Calculated properties

formula, symmetry, theory, result, experimental value
Ba₃SnN, Pm3̄m, DFT (r2SCAN), mass density 5.34 g/cc; energy relative to competing phases 68 meV per atom; cohesive energy 3.51 eV per atom; DOS at E_F 1.25 per eV per atom, -
BaTeO₃ (barium tellurite), R3c, DFT (r2SCAN), mass density 5.84 g/cc; energy relative to competing phases 44 meV per atom; cohesive energy 4.62 eV per atom, -
YbHF, P-62m, DFT (r2SCAN), mass density 9.19 g/cc; energy relative to competing phases 50 meV per atom; cohesive energy 4.07 eV per atom, -
MnRhGe, Pnma, DFT (r2SCAN), mass density 8.57 g/cc; energy relative to competing phases 23 meV per atom; cohesive energy 4.69 eV per atom; DOS at E_F 0.26 per eV per atom, -
BaHfS₃ (barium hafnium sulfide), P6₃mc, DFT (r2SCAN), mass density 5.33 g/cc; energy relative to competing phases 60 meV per atom; cohesive energy 5.53 eV per atom, -
SrSi₂ (strontium disilicide), P6/mmm, DFT (r2SCAN), mass density 3.50 g/cc; energy relative to competing phases 65 meV per atom; cohesive energy 4.07 eV per atom; DOS at E_F 0.58 per eV per atom, "SrSi2 (cubic, P4332): density = 3.45 g/cm³ (about 1.5 wt% Ca impurity, X-ray density)"
Ba₂CuIrN₂, P4₂/mnm, DFT (r2SCAN), mass density 7.73 g/cc; cohesive energy 4.60 eV per atom; DOS at E_F 0.44 per eV per atom, -
SrPt2Si2, I4/mmm, DFT (r2SCAN), mass density 9.55 g/cc; energy relative to competing phases 90 meV per atom; cohesive energy 5.41 eV per atom; DOS at E_F 0.47 per eV per atom, -
alpha-GeSe, Pnma, r2SCAN+rVV10, mass density 5.32 g/cc; energy relative to competing phases 29 meV per atom; cohesive energy 3.59 eV per atom, "density = 5.529 g/cm³ (orthorhombic), cohesive energy = 642 kJ/mol (heats of formation)"
KGeSiH, P3m1, DFT (r2SCAN), mass density 2.81 g/cc; cohesive energy 3.08 eV per atom, -
LiAg2Sn, P4/mmm, DFT (r2SCAN), mass density 7.78 g/cc; cohesive energy 2.79 eV per atom; DOS at E_F 0.301 per eV per atom, -
Li2BeSiS4, P-42m, DFT (r2SCAN), mass density 2.12 g/cc; cohesive energy 4.10 eV per atom, -
PaO₂(IO₃), Pmn2₁, DFT (r2SCAN), mass density 5.92 g/cc; energy relative to competing phases 27 meV per atom; cohesive energy 5.14 eV per atom, -
vacancy-ordered double perovskite cesium hexachlorozirconate, -, DFT (r2SCAN), mass density 3.26 g/cc; energy relative to competing phases -162 meV per atom; cohesive energy 3.98 eV per atom, density = 3.33 g/cm³ (cubic)
Sc3CuC4, Immm, DFT (r2SCAN), mass density 4.46 g/cc; cohesive energy 6.24 eV per atom; DOS at E_F 0.315 per eV per atom, -
Tc₂Be, I4/mmm, DFT (r2SCAN), mass density 9.20 g/cc; energy relative to competing phases 89 meV per atom; cohesive energy 5.64 eV per atom; DOS at E_F 0.44 per eV per atom, -
Nb₂SbH₂Te₃, Pm, DFT (r2SCAN), mass density 6.75 g/cc; cohesive energy 3.74 eV per atom; DOS at E_F 0.30 per eV per atom, -
BaMo2As2, Cm, r2SCAN+rVV10, mass density 6.09 g/cc; energy relative to competing phases 39 meV per atom; cohesive energy 4.74 eV per atom; DOS at E_F 0.48 per eV per atom, -
Sc2SnN, P63/mmc, DFT (r2SCAN), mass density 5.46 g/cc; energy relative to competing phases 30 meV per atom; cohesive energy 5.43 eV per atom; DOS at E_F 0.29 per eV per atom, -
Sr₃PbSe₄, I4/mmm, r2SCAN+rVV10, mass density 5.43 g/cc; energy relative to competing phases 2 meV per atom; cohesive energy 4.43 eV per atom, -
Tb₃AlSi₃O₁₂, Ia3̄, DFT (r2SCAN), mass density 6.07 g/cc, -
RbLiBe₂F₆, P1, r2SCAN+rVV10, mass density 3.02 g/cc; energy relative to competing phases 18 meV per atom; cohesive energy 4.96 eV per atom, -
W₃P₂S₂, R3m, DFT (r2SCAN), mass density 9.69 g/cc; cohesive energy 5.82 eV per atom; DOS at E_F 0.304 per eV per atom, -
CHAsO, Pmn21, DFT (r2SCAN), mass density 4.10 g/cc; energy relative to competing phases 561 meV per atom; cohesive energy 4.00 eV per atom, -
BaBrCl (barium bromochloride), F4̄3m, r2SCAN+rVV10, mass density 4.00 g/cc; energy relative to competing phases 72 meV per atom; cohesive energy 4.43 eV per atom, BaBrCl (Pnma): density = 4.5 g/cm³ (Eu-doped)
PdCu₂H₂, P3̄m1, DFT (r2SCAN), mass density 8.55 g/cc; cohesive energy 3.26 eV per atom; DOS at E_F 0.21 per eV per atom, -
Ba₂BiSbI₂, P4̄m2, PBE+D3, mass density 6.40 g/cc; DOS at E_F 0.13 per eV per atom, -
RbBaBiBr₂, P4/nmm, r2SCAN+rVV10, mass density 5.40 g/cc; energy relative to competing phases 36 meV per atom; cohesive energy 3.48 eV per atom; DOS at E_F 0.07 per eV per atom, -
BaPtAs, P6̄m2, DFT (PBEsol), mass density 8.94 g/cc; DOS at E_F 0.64 per eV per atom, -
Cs2Ag3I7, Pm, r2SCAN+rVV10, mass density 5.11 g/cc; energy relative to competing phases 41 meV per atom; cohesive energy 2.49 eV per atom, -
CsRbI3, Cm, r2SCAN+rVV10, mass density 3.89 g/cc; energy relative to competing phases 85 meV per atom; cohesive energy 2.54 eV per atom; DOS at E_F 0.09 per eV per atom, -
BeAl₂S₄, I4̄, DFT (r2SCAN), mass density 2.37 g/cc; energy relative to competing phases 8 meV per atom; cohesive energy 4.50 eV per atom, -